Simulation summary

We ran r2SCAN with a full core hole on an O atom (of a hydroxyl; neighbours Ga at 1.87 Å (which has 4 O), In at 2.17 Å (6 O); H at 1.016 Å; 1.02 Å from the defect) at interstitial H (charge +1; as a hydroxyl; nearest metals Ga at 2.3 Å, In at 2.5 Å, Ga at 2.7 Å, Ga at 2.8 Å and In at 3.1 Å) in amorphous In-Ga oxide (In:Ga = 1:2) (remark: such values missed their lab check; a learned potential made the glass) and found that its ΔE_onset (O K-edge XAS, relative to the same atom without the defect) is 1.71 eV and its O K-edge XAS centroid shift vs. the same atom in the defect-free structure is 1.00 eV.
When N in-diffusion at Si-terminated NiSi2(111) (5.9 at./nm² of adsorbed N (3 per simulation cell), weakest-bound atom migrating from the shallower (≤ 2.58 Å) to the deeper (2.58–5.16 Å) subsurface region, most stable site in each, others as surface spectators) is calculated with BEEF-vdW + harmonic transition-state theory on rescaled rev-vdW-DF2 geometries and vibrations (remark: not checked against measurements; the layer reconstructs the surface, and other reconstructions may be lower; a whole plane shifted sideways, so it may depend on the slab's size), the log₁₀(k/s⁻¹) at 200 °C is -4.1, the log₁₀(k/s⁻¹) at 300 °C is -1.1 and the log₁₀(k/s⁻¹) at 400 °C is 1.0.
When a rhodium atom occupying a titanium lattice site in PZT 50/50 [R3m, #160] is calculated with DD-RSH-CAM (remark: less sure for a partly filled d or f shell; a charge may not be stable), the charge-state transition level (1+/0) referenced to the VBM is 0.86 eV, the charge-state transition level (1+/0) under the CBM is 3.56 eV, the charge-state transition level (0/1-) referenced to the VBM is 1.01 eV and the charge-state transition level (0/1-) under the CBM is 3.41 eV.
We ran RPBE//r2SCAN+rVV10 on the reaction Y-O-H* + Ti(OMe)4 → Y-O-Ti(OMe)3* + MeOH (next cycle's ligand exchange; following O-H* + YCp3 → O-Y(C5H5)2* + CpH and then O-Y(C5H5)2* + H2O → O-Y(C5H5)(OH)* + CpH and then O-Y(C5H5)(OH)* + H2O → O-Y(OH)2* + CpH; the grafted Y is bonded to three O and one OH of the surface) on (101) surface of α-cristobalite SiO2 with 4.9 Q³ silanols per nm² (periodic cell with a 1.63 nm² cross section) (remark: r2SCAN+rVV10 missed its lab check on barriers; a surface group had already gained or lost an atom, unlike in the equation; the reference surface relaxed to a lower form; the starting fragment isn't quite the equation's) and found that its intrinsic activation energy (adsorbed state to transition state) is 0.68 eV, its transition-state energy relative to the separated reactants is 0.21 eV, its transition-state energy relative to the adsorbed products is 0.38 eV and its overall barrier height including desorption, max(Ej − Ei) over all states i and later states j is 0.68 eV.
We ran ωB97X-D3(BJ) on the gas-phase formation of Ru(OOH)Cl3 and HCl from RuCl4 and H2O2 by protonolysis (remark: a ground state's spin is unsure) and found that its length of the first reactant's ruthenium–chlorine bond undergoing reaction is 2.16 angstrom, its Mayer bond order in reactant 1 of the Ru–Cl bond involved in the reaction is 1.10 and its Hirshfeld atomic charge on ruthenium in reactant 1 is 0.51 e.
When Be on Al's site in alpha-Al2O3 [R-3c] is calculated with DD-RSH-CAM (remark: this charge state isn't settled), the magnitude of the Be displacement from its lattice site for defect charge +1 is 0.82 angstrom.
We ran DD-PBE0 on HSE06 geometries on an yttrium atom occupying a hafnium lattice site neighboring a silicon-on-hafnium antisite defect in hafnon (hafnium silicate) (charge 0, spin 1/2, about Cs symmetry, nucleus: Si with 4 O at 1.59 to 1.65 Å, 3.1 Å from the atom with the most spin) (remark: a lower, rearranged state exists) and found that its Voronoi spin population of the atom is -0.001 electrons.
When diffusion of the Si vacancy along the coincidence interface of tetragonal MoSi2(110) with Si-terminated 3C-SiC(111) (4:9 lattice match, 0.1° rotation, strains of -2% and -2.3% in SiC) is calculated with PBEsol (remark: the same calculation in r2SCAN missed its lab check; an idealized interface), the defect segregation energy with respect to bulk MoSi2 (negative = bound) is -0.49 eV.
We ran PBEsol ΔSCF on r2SCAN geometries on an oxygen atom occupying an arsenic lattice site neighboring a magnesium atom occupying a gallium lattice site in zinc-blende gallium arsenide [F-43m, #216] (charge 0, atom: Mg with 1 O at 2.00 Å and 3 As at 2.60 to 2.64 Å, part of the defect) (remark: such values missed their lab check, which had only other elements; one k-point can split like atoms by about 0.3 eV; the frozen core may make Mg's shifts 10 to 20% too large) and found that its Mg 2p core-level binding energy shift relative to substitutional Mg on the Ga site in charge state -1 is 1.00 eV.
When a titanium atom occupying a magnesium lattice site neighboring a nitrogen atom occupying an oxygen lattice site in periclase (magnesium oxide) (charge 0, spin 1/2, about C4v symmetry, nucleus: Ti with 1 N at 1.89 Å and 5 O at 2.13 to 2.20 Å, part of the defect and with the most spin) is calculated with DD-PBE0 on HSE06 geometries, the Voronoi spin population of the atom is 0.908 electrons.
When Pca21-phase ZrO2 doped with 3.12% Y and 3.12% Gd (cation-site basis) and containing 1.56% compensating O vacancies (O-site basis) (no applied stress, one quasirandom Zr30YGdO63 supercell, single-domain homogeneous reversal by way of the T phase (P4_2/nmc)) is calculated with PBEsol (remark: not checked against measurements), the polarization reversal barrier is 31.7 meV per formula unit, the relative energy of the reversed state (initial state = 0, dopants not redistributed) is 15.5 meV per formula unit and the Ps = ΔP/2 along the c axis is 48.6 μC/cm².
When Co/Si-terminated CoSi2(110) with one outermost Co atom replaced by Nb is calculated with rev-vdW-DF2 (remark: this method missed its lab check on pure metals), the E_sub (Nb from Nb(s), Co to FM Co(s)) is 1.10 eV.
When wurtzite AlN with Ca on 16.7% of the cation sites and Hf on 16.7% of the cation sites ((0001) film at +1% biaxial strain, one quasi-random Al32Ca8Hf8N48 cell, lowest unconstrained path found for polarization reversal in 48 formula units) is calculated with LDA (remark: not checked against measurements), the polarization reversal barrier is 42.8 meV per formula unit.
We ran HSE06 on a titanium atom occupying a zirconium lattice site neighboring a calcium atom occupying a zirconium lattice site in monoclinic zirconia [P21/c, #14] (global-minimum configuration found for each charge state) (remark: the pair may not be bound; the supercell may bias an open shell's anisotropy; not checked against measurements) and found that its P_min (q = -3, EF at VBM), lowest principal value of the elastic dipole tensor Pij (P > 0 for expansion) is 1.9 eV, its intermediate principal double-force moment of the defect (elastic dipole, positive = expansive), charge -3, Fermi level at the top of the valence band is 5.5 eV and its elastic dipole tensor, max. principal value (q = -3, EF at VBM, > 0 for expansion) is 19.1 eV.
We ran TASK on r2SCAN geometries on In2O3 (Ia-3) with Nb on 1.56% of the In sites (4.8×10²⁰ cm⁻³) (periodic array of neutral dopants, site beside 6 O, at the undoped r2SCAN lattice, site symmetry 2, no spin-orbit coupling) (remark: not checked against measurements) and found that its energy shift of the top of the valence band on doping, with the cores of the host atoms lined up is -0.037 eV, its retained spectral weight at the valence band maximum (VBM) is 92 %, its Nb-projected weight of the valence-band edge is 0.0 %, its host-core-aligned shift of the conduction band minimum (CBM) with doping is -0.036 eV, its remaining spectral weight at the bottom of the conduction band is 99 % and its Nb character at the bottom of the conduction band is 0.3 %.
We ran r2SCAN molecular dynamics on a struck Al lattice atom in aluminum fluoride (176-atom α-AlF3 supercell at 0 K, 6-fold F-coordinated recoil atom, v ∥ [1 -0.14 -0.86 -0.18], 22° to the nearest bond, b = 0.5 Å for the F atom 4.1 Å ahead, one trajectory, T_recoil = 56.3 eV) and found that its kinetic energy of the primary knock-on atom at 405.87 fs is 0.12 eV and its kinetic energy of the primary knock-on atom at 609.49 fs is 0.07 eV.
When S diffusion along the Σ3 (111)[1-10] symmetric tilt grain boundary in fcc Ir is calculated with RPBE (remark: the same calculation in r2SCAN missed its lab check), the migration energy of the substitutional sulfur–iridium vacancy complex along [1-10] is 2.11 eV and the migration energy of the substitutional sulfur–iridium vacancy complex along [11-2] is 2.11 eV.
We ran r²SCAN on an O atom (bonded to 2 Ga and 1 Zn; 3.05 Å from the defect) at interstitial H (charge -1; as a hydroxyl; nearest metals Zn at 2.2 Å, Zn at 2.4 Å, Zn at 2.5 Å, In at 3.0 Å and In at 3.1 Å) in amorphous multicomponent oxide with In, Ga and Zn cations in a mole ratio of 3:2:1 (remark: not checked against measurements; a learned potential made the glass; the structure isn't a minimum in HSE06; it may ionize in a larger cell; metals trap two of the electrons, and in HSE06 such forms are almost never as stable as charge +1; without the cell's charged background, about 0.2 eV higher per unit of positive charge; with the core hole its sign may differ) and found that its initial-state contribution to the O 1s binding energy shift from the average over O atoms in the defect-free film is 0.34 eV and its initial-state contribution to the O 1s binding energy shift, referenced to the same atom with no defect present is -0.12 eV.
When the reaction RuCp2* + H* → Ru(Cp)* + CpH* on Al-terminated RuAl(100) precovered with 16.1 H per nm² (simulation cell of 1.61 nm² in the surface plane) is calculated with optB88-vdW//rev-vdW-DF2 (remark: the same calculation in rev-vdW-DF2 missed its lab check on clean surfaces' barriers; the clean surface's value is doubtful; DFT didn't follow the whole path; it binds differently on the clean surface; the clean surface's cell may differ in width), the TS energy shift, covered minus clean surface, gas-referenced is -1.49 eV.
We ran optB88-vdW//rev-vdW-DF2 on the reaction MoH2(EtCp)2* → MoH2(cyclo[C(CHCH3)CHCHCHCH])(EtCp)* + H* on Mo(110) precovered with 1.7 (EtCp) per nm² (1.75 nm² cell) (remark: the same calculation in rev-vdW-DF2 missed its lab check on clean surfaces' barriers; an adsorbate's ring lies on the surface, and has nearly left its metal) and found that its forward activation barrier from the adsorbed reactant is 0.84 eV.
We ran PBE0-D3(BJ) on r2SCAN+rVV10 geometries on the reaction Si-O + H2O → Si-OH + H-O of one molecule with one Si-O bond in amorphous TiSi2O6 network (at a single typical bond 1.61 Å long, where the attacked silicon has 4 Si–O bonds and the leaving oxygen has 1 O–Si and 1 O–Ti bonds 139° apart) (remark: barely checked against measurements; a learned potential made the glass; other bonds change too; probably about 0.2 eV too low, to judge by coupled cluster on molecules; the search is unsure in glasses with a metal; the attacked bond doesn't fully break; a higher saddle may lie on the way; counted from a lower form of the glass) and found that its E(TS) − E(free molecule) − E(empty glass) is 0.96 eV.
We ran DD-RSH-CAM on Au on Al's site in Ga7AlAs8 [F-43m] (an ordered alloy) (remark: this charge state isn't settled) and found that its nearest-neighbour Au–As distance, charge state -2 is 2.47 angstrom and its magnitude of the Au displacement from its lattice site for defect charge -2 is 0.04 angstrom.
We ran HSE06 on r2SCAN geometries on Cu migration by the interstitial mechanism in Ta4N3 [I4/mmm] (vacancy-ordered rock-salt structure) (remark: not checked against measurements; a lower path may be missing; a hybrid on so coarse a k-mesh is unreliable in a metal) and found that its activation energy for migration within the (001) plane is 4.38 eV.
When the second transition state in the aqueous cleavage of the Si-N bond of SiF3-NHSiH3 (a cluster model of silicon nitride) by H3PO4 (no further explicit waters, etchant at 1 mol/L, associative path; at this point: H transfer) is calculated with ωB97M-V/SMD//B3LYP-D4, the WBI(Si–N_leaving) is 0.66, the partial charge on the central Si from IAO population analysis is 2.00 e and the leaving-nitrogen IAO charge is -1.12 e.
We ran binary-encounter-Bethe (BEB) theory on G0W0 levels//ωB97X-D3(BJ) on gaseous CaI (name: calcium monoiodide) (remark: not checked against measurements) and found that its total cross section for ionization by electron impact at 8 eV is 0.925 Å², its total cross section for ionization by electron impact at 10 eV is 2.18 Å², its total cross section for ionization by electron impact at 12 eV is 4.22 Å², its total cross section for ionization by electron impact at 15 eV is 6.58 Å², its total cross section for ionization by electron impact at 20 eV is 8.96 Å² and its total cross section for ionization by electron impact at 30 eV is 11.0 Å².
When a single Mg adatom at a densely packed step edge of Au(100) is calculated with transition-state theory on PBEsol with r2SCAN+rVV10's prefactor (remark: the same calculation in r2SCAN+rVV10 missed its lab check on barriers; the prefactor is assumed, and may be tenfold off), the single-path rate of adatom descent at the step via atomic exchange at 25 °C is 1.5e+06 s⁻¹, the single-path rate of adatom descent at the step via atomic exchange at 100 °C is 3.1e+07 s⁻¹, the single-path rate of adatom descent at the step via atomic exchange at 250 °C is 1e+09 s⁻¹ and the single-path rate of adatom descent at the step via atomic exchange at 400 °C is 7.1e+09 s⁻¹.
We ran r²SCAN on an O atom (bonded to 1 In and 3 Ga; to 3 Ga without the defect; 2.76 Å from the defect) at interstitial H (charge -1; as a hydroxyl; nearest metals In at 2.5 Å, Ga at 2.6 Å, Ga at 2.6 Å, In at 3.0 Å and Ga at 3.2 Å) in amorphous In-Ga oxide (In:Ga = 1:5) (remark: not checked against measurements; a learned potential made the glass; metals trap two of the electrons, and in HSE06 such forms are almost never as stable as charge +1; without the cell's charged background, about 0.2 eV higher per unit of positive charge; with the core hole its sign may differ) and found that its initial-state contribution to the O 1s binding energy shift from the average over O atoms in the defect-free film is 0.17 eV and its initial-state contribution to the O 1s binding energy shift, referenced to the same atom with no defect present is -0.11 eV.
We ran binary-encounter-Bethe (BEB) theory on G0W0 levels//ωB97X-D3(BJ) on gaseous SbHBr2 (name: dibromohydridoantimony) (remark: not checked against measurements) and found that its total cross section for ionization by electron impact at 10 eV is 0.0312 Å², its total cross section for ionization by electron impact at 12 eV is 0.949 Å², its total cross section for ionization by electron impact at 15 eV is 3.53 Å², its total cross section for ionization by electron impact at 20 eV is 7.17 Å², its total cross section for ionization by electron impact at 30 eV is 11.4 Å² and its total cross section for ionization by electron impact at 50 eV is 13.8 Å².
We ran TASK on r2SCAN geometries on Cl-doped CdTe (F-43m, 4.5×10²⁰ cm⁻³, 3.12% of Te sites substituted) (periodically repeated neutral impurity, at the pure host's r2SCAN+rVV10 lattice constants, SOC not included) (remark: not checked against measurements; the sampled k-points may miss some valleys) and found that its Fermi level referenced to the CBM in the charged, jellium-compensated undoped cell with as many conduction electrons is 0.888 eV.
We ran PBEsol on a single vanadium atom on the (0001) face of zinc (remark: the same calculation in r2SCAN+rVV10 missed its lab check on metal adatoms) and found that its adsorption energy relative to the free atom (negative = bound) is -2.628 eV.
When bismuth–nitrogen-vacancy complex, with bismuth on the boron sublattice, in a free-standing hexagonal BN monolayer is calculated with HSE06 (remark: depends on the cell's size; a lower bound, as the guest's own compounds aren't counted; not checked against measurements), the ΔHf(q = 0), B-rich, Bi referenced to its elemental solid is 7.10 eV and the ΔHf(q = 0), N-rich, Bi referenced to its elemental solid is 7.10 eV.
When randomly distributed Sc vacancies in Sc2Al [P63/mmc, #194] (Sc-site fraction 9%, overall site fraction 5.9/100) is calculated with r2SCAN on PBEsol geometries (remark: many defects may have changed form on relaxing), the g(EF), electronic density of states per atom at the Fermi level is 0.90 states/(eV atom).